Zr2Cu2In [P42/mnm] by r2SCAN => bulk modulus 123 GPa
Ag18PdN6Se5O18 [P1], (1-10) surface by r2SCAN => surface energy 0.48 J/m²
chalcopyrite ZnSiAs2 [I-42d] by r2SCAN+D4 => bulk modulus 79 GPa
MgAuGa [P-62m], H_i defect by r2SCAN => binding energy of one added H atom -0.66 eV, volume that one added H atom takes up 5.3 Å³, change of the cell's net moment with one H atom added 0.00 μB
Zn3Se2S [Cc], V_Zn^0 defect by r2SCAN => change of the net moment by a vacancy 1.45 μB
Hf3OsCu2 [P-3m1], (10-10) surface plane by PBEsol => surface energy 2.04 J/m²
Ta2Ga [I4/mcm], (112) surface plane by r2SCAN => surface energy 2.45 J/m²
LaThCo4 [R3m] by r2SCAN => bulk modulus 93 GPa
ScPtP [P-6m2] by r2SCAN => magnetic moment 0.00 μB per atom
YZrN2 [R-3m], (10-14) surface by r2SCAN => work function 1.72 eV
rock-salt LaP by RPA on RPBE's orbitals, for r2SCAN+rVV10's lowest face => surface energy by the RPA 0.81 J/m²
Hg4CdS5 [I-4m2] by r2SCAN+rVV10 => elongation of the equilibrium shape 1, flatness of the equilibrium shape 1.29, mean surface energy of the equilibrium shape 0.39 J/m², formation energy of a 5 nm particle -0.233 eV per atom, sphericity of the equilibrium shape 0.91
NaNb3O8 [Pmmn] by r2SCAN => formation energy -2.82 eV per atom
Hf2AlB [P63/mmc] by r2SCAN => volume 17.9 Å³ per atom
GaAlTe3 [Cc], (010) surface by the study of adsorption in HSE06+D4 (starting from r2SCAN+rVV10's structures) => adsorption energy of H by HSE06+D4 0.55 eV
TiTa3C4 [Pm-3m] by r2SCAN => elongation of the equilibrium shape 1, flatness of the equilibrium shape 1, mean surface energy of the equilibrium shape 1.691 J/m², formation energy of a 5 nm particle -0.640 eV per atom
YbNiH3 [Pm-3m], (110) surface plane by the study of a molecule's splitting in DFT (r2SCAN, on a path from the gas that only a learned potential relaxed) (remark: on the YbNiH side of (110)) => barrier to splitting gaseous H2 in r2SCAN 0 eV
SnTe5 [P-3m1] by HSE06 => calculated band gap 0.00 eV
Zr4GaC2 [P63/mmc], (10-11) surface plane by r2SCAN+rVV10 => work function 3.40 eV
Mn6AlGe [P4/mmm] by r2SCAN => density 6.39 g/cm³, energy above competing phases 4 meV/atom, cohesive energy 3.52 eV/atom, states at Fermi level 0.49 per eV per atom
GaTi4N3 [P63/mmc], (10-10) surface plane by PBEsol => surface energy 2.07 J/m²
Mn5FeCo6 [Cmmm] by r2SCAN => volume 11.5 Å³ per atom
BaTe2O6 [Cmcm] by HSE06 => calculated band gap 3.42 eV
In4AsP3 [Amm2] by the study of doping limits (r2SCAN+rVV10, against HSE06's band edges) => n-type doping limit below the conduction-band bottom -0.88 eV, p-type doping limit above the valence-band top -0.55 eV